First-principles data

## In5Ga2P7 in R3m
DFT-r2SCAN results
lowest zone-center optical phonon frequency (negative if imaginary): 33.38 cm-1
κl,avg (300 K): 29.34 W/m·K
lattice thermal conductivity perpendicular to the c axis at room temperature: 31.75 W/m·K
lattice thermal conductivity κL along c at room temperature: 24.52 W/m·K
average lattice thermal conductivity of the isotopically pure crystal at room temperature: 29.67 W/m·K